Computed values

compound; space group; functional; shear elastic modulus [GPa]; Young's modulus [GPa]
SnAlLiSiN4; No. 7; DFT (r2SCAN); 97; 242
Au3CuY3CaSi4; No. 187; DFT (r2SCAN); 45; 115